Formula & Theory & Nb Hirshfeld charge (product) [e] \\
\hline
gas-phase oxidative addition NbHCp2 + SiH4 → NbH2(SiH3)Cp2 & ωB97X-D3(BJ) & 0.39 \\